DFT results

amorphous SiO2 with 4.1 OH/nm², reaction O-H* + Si(nPr)Cl3 → O-Si(nPr)Cl2* + HCl (Si(nPr)Cl3 = trichloro(propyl)silane), 1.45 nm² cell; ωB97M-V//r2SCAN+rVV10 (remark: not checked against measurements; one patch of a glass that a learned potential made; the slab has a lower form); reaction energy (from the separated reactants to the adsorbed products): -0.99 eV; reaction energy (from the separated reactants to the separated products): -0.56 eV; reaction energy (from the separated reactants to the separated products, with the surface annealed): -0.71 eV; desorption energy of the gaseous product: 0.43 eV
ceria (CeO2) (#225), Si replacing O (SiO), with the pure elements as reservoirs; DFT-HSE06 (remark: an unsure finite-size correction; not checked against measurements); formation energy with Fermi level in mid gap: -3.52 eV; most stable charge with Fermi level in mid gap: 6 e; formation energy with Fermi level at valence band top (charge +6): -14.40 eV
double-layer MoSSe with AbA BcB stacking order and S-terminated outer surfaces (planes S, Mo, Se, Se, Mo, S), sites lettered from the bottom, anions in capitals; HSE06 on r2SCAN+rVV10 geometries (remark: not checked against measurements); theoretical band gap: 1.87 eV
7 at.% F-doped silica glass (SiOF) modeled as Si36F8O68, reaction Si-O + HCl → Si-Cl + H-O of one molecule with one Si-O bond, at one 1.62 Å bond picked for a low product, with the attacked Si bonded to 1 F and 3 O, and the leaving O to 2 Si at an angle of 135° to the bond, before the molecule comes; r2SCAN+rVV10 (remark: the glass is a bond-switching model); Bader charge of the attacked Si: 3.28 e; Bader charge of the leaving O: -1.63 e
the aqueous cleavage of the Si-O bond of Si(OH)2-O in the ring Si(OH)2O(SiH2O)4 (a cluster model of SiO2) by HF, 3 further explicit waters, etchant at 1 mol/L, associative path; ωB97M-V/SMD//B3LYP-D4 (remark: this method missed its lab check); Gibbs energy barrier at 25 °C (largest rise from the reactants or any minimum reached first): 45.9 kJ/mol; log10 of the Eyring rate per bond in s⁻¹ (25 °C, 1 mol/L of etchant): 4.7; log10 of the second-order Eyring rate constant per bond in L mol⁻¹ s⁻¹ (25 °C, dilute limit): 4.7
gas-phase dissociative ionization e⁻ + Cl2 → Cl⁺ + Cl + 2 e⁻, parent molecule: chlorine; CCSD(T)//ωB97X-D3(BJ); thermochemical threshold energy at 0 K: 15.26 eV
free-standing (010) slab of monoclinic (P21/c) ZrO2 with 6 cation layers, at -3% biaxial strain, bare; HSE06 on r2SCAN+rVV10 geometries (remark: not checked against measurements); surface energy (mean of both faces, relative to the equally strained crystal): 1.26 J/m²; energy relative to the bulk monoclinic (P21/c) phase without strain: 391.7 meV per cation; energy of the equally strained crystal that it was cut from relative to the bulk monoclinic (P21/c) phase without strain: 60.0 meV per cation; magnitude of the difference between its faces' vacuum levels: 0.00 eV
an isolated pair of neutral Na and V atoms, lowest electronic state found, the interaction energy over the bare nuclei's repulsion; scalar-relativistic r2SCAN (remark: not checked against measurements; r2SCAN's free V atom has a configuration that isn't the lowest in CCSD(T)); screening function (0.7 Å apart): 0.0367; screening function (0.8 Å apart): 0.0278; screening function (0.9 Å apart): 0.0214; screening function (1 Å apart): 0.0157; screening function (1.1 Å apart): 0.0112; screening function (1.2 Å apart): 0.00788
bare W(110) versus amorphous SiO2 with 4.1 OH per nm², initial uptake of tricarbonyl(trimethylenemethane)ruthenium after the inhibitor 3-hexyne (100 Pa; a full layer wherever it stays), precursor at 10 Pa; transition-state theory on r2SCAN+rVV10 (no better than guessing on published processes) (remark: this method missed its lab check on sticking probabilities; first steps on ideal surfaces, not a film's selectivity; one patch of a glass that a learned potential made; the limits are for a further step that takes 1 s or no time; the reference surface relaxed to a lower form; the slab has a lower form; this approach missed its lab check on selectivity; uptake on W(110) is rough); lower limit of log10 of the uptake rate on W(110) over that on SiO2 (250 °C): -21.2; lower limit of log10 of the uptake rate on W(110) over that on SiO2 (350 °C): -18.0; upper limit of log10 of the uptake rate on W(110) over that on SiO2 (250 °C): -19.7; upper limit of log10 of the uptake rate on W(110) over that on SiO2 (350 °C): -14.7
magnesium-doped Hf0.5Zr0.5O2 in the polar Pca2_1 phase, Mg on 3.12% of cation sites with compensating V_O on 1.56% of O sites, (001) film at +1% biaxial strain, one quasi-random Zr16Hf15MgO63 cell; r2SCAN+rVV10; volume per cation site: 33.97 Å³; mean polar displacement of the anions from their fluorite sites: 0.263 Å; mean in-plane stress (positive if tensile): 4.3 GPa
H_i in a supercell of amorphous HfO2 between Ti3AlC(001) electrode slabs, 4.0 Å inside the electrode from interface 1, 7.2×10¹³ per cm²; DFT-PBEsol (remark: one site in one model; the oxide holds a little charge at the Fermi level; only its sign was checked against measurements); shift of the electron barrier (positive if the effective work function rises): 0.02 eV
perovskite SrTiO3:Y,Ta (1 Y_Ti + 1 Ta_Ti per 4 f.u.), lowest arrangement found, stress-free, space group P1, pseudocubic axes a ≤ b ≤ c, single domain at 0 K and fixed strain; r2SCAN+rVV10 with PBEsol's Born charges and ε∞ (remark: this method missed its lab check; the cell is polar, so this may be a frozen ferroelectric's response; omits the quantum motion that keeps real SrTiO3 non-polar); lowest principal static permittivity: 28.7; middle principal static permittivity: 36.4; highest principal static permittivity: 86.1
antipolar o-ZrO2 (Pbca) containing 12.5% La and 6.25% Ce on a cation basis plus compensating V_O on 3.12% of the O sublattice, stress-free, one quasi-random Zr26La4Ce2O62 cell; DFT (LDA) (remark: not checked against measurements; the polar phase is strongly distorted; the antipolar phase is strongly distorted); energy relative to the polar Pca21 phase: 3.9 meV per formula unit
one Ta adatom on freestanding monolayer h-BN with a single V_B, in-plane lattice expanded by 6% biaxially; r2SCAN+rVV10 (remark: not checked against measurements); barrier to pass through the sheet from where it lands: 0.03 eV
F/NH-terminated a-Si3N4 (4.3 F/nm², 4.3 NH/nm²), etch step (*N)2SiF2 + HCl(g) → (*N)SiClF2 + *NH (HCl breaking the Si-N back bond; once the site has reacted with 1 HF), at the Si that starts bonded to F at 1.58, F at 1.58, N at 1.72 and N at 1.74 Å, whose 1.72 Å bond breaks, 1.16 nm² cell; HSE06-D3(BJ)//r2SCAN+rVV10 (remark: not checked against measurements; one patch of a glass that a learned potential made; one site of one small amorphous model; the surface is metastable, as it has a lower form); adsorption energy before reaction (negative if bound): -0.34 eV; reaction energy (from the separated reactants to the product, at the best site found): -0.99 eV
bare amorphous InGaZnO4 substrate, O atom (in CHO2; bonded to C, and to Zn of the surface) of reacted HCOOH (split into CHO2 (on In and Zn) and H (on O)), coverage 0.86 per nm²; HSE06 ΔSCF on r2SCAN+rVV10 geometries (remark: not checked against measurements; one small patch, and a learned potential made the glass; other products may be lower); core-level O 1s binding-energy shift (relative to O bonded to C in gaseous HCOOH): -0.59 eV
SiBr3N(CH3)2* dissociation to N(CH3)2* + SiBr3* on NbSi2(10-12)-Si; rev-vdW-DF2; N-Si distance in the transition state (breaking bond): 2.06 Å; magnitude of the transition state's imaginary frequency (rigid slab): 89 cm-1; net Bader charge on the adsorbate in the transition state: -0.84 e; zero-point correction to the forward barrier: -0.06 eV
Cp adsorbed on N-terminated ε-TaN(10-11); RPBE//rev-vdW-DF2 (remark: the same calculation in rev-vdW-DF2 missed its lab check); formation energy (against CH4(g) and H2(g)): 5.63 eV
amorphous oxide with a metal composition of In:Ga:Zn = 1:2:1, O atom (bonded to 1 Ga and 2 Zn at 1.82 to 2.04 Å), defect-free, quenched sample 3; r2SCAN with semicore states (remark: such values missed their lab check; a learned potential made the glass; the sign means little, as η is near 1); quadrupole coupling C_Q of ¹⁷O: 4.39 MHz
P4mm PbZr0.5Ti0.5O3(001) ferroelectric capacitor with NbO2-terminated SrNbO3(001) top and bottom electrodes in short circuit, 17 cation planes thick, ending in PbO, ordered alloy, cubic perovskite SrNbO3 strained to fit the film, abrupt single-domain model; RPBE on r2SCAN+rVV10 geometries (remark: not checked against measurements; sensitive to spin; carriers spilled into the film in r2SCAN+rVV10, so barriers and fields reflect a pinned band edge, not the interface); out-of-plane electric field in the film (negative if it opposes the polarization): -1.5 MV/cm
gaseous OsS⁺, sextet, cation of: osmium monosulfide; B2GP-PLYP-D3(BJ)//ωB97X-D3(BJ) (remark: a ground state's spin is unsure); electronic energy of the quartet relative to the sextet: 0.40 eV
gas-phase ion-pair formation e⁻ + Fe(CO)3(NCMe) → Fe(CO)2(NCMe)⁻ + CO⁺ + e⁻, NCMe: acetonitrile; PBE0-D3(BJ)//ωB97X-D3(BJ) (remark: not checked against measurements); thermochemical threshold energy at 0 K: 14.58 eV
gas-phase oxygen transfer MoCp2 + N2O → MoOCp2 + N2; transition-state theory with Eckart tunneling on PW6B95-D3(BJ)//ωB97X-D3(BJ) (remark: the same calculation in ωB97M-V missed its lab check on rates; spin-contaminated; needs a change of spin, so may be far slower; overstated, as the saddle lies below the reactants); log10 of the rate constant in cm³ molecule⁻¹ s⁻¹ (100 °C, singlet path, high-pressure limit): -9.6; log10 of the rate constant in cm³ molecule⁻¹ s⁻¹ (200 °C, singlet path, high-pressure limit): -10.2; log10 of the rate constant in cm³ molecule⁻¹ s⁻¹ (300 °C, singlet path, high-pressure limit): -10.9; log10 of the rate constant in cm³ molecule⁻¹ s⁻¹ (400 °C, singlet path, high-pressure limit): -11.3
the gas-phase dissociative electron attachment e⁻ + SiCl2I2 → SiCl2I⁻ + I; PBE0-D3(BJ)//ωB97X-D3(BJ) (remark: not checked against measurements); thermochemical threshold energy at 0 K: 0.02 eV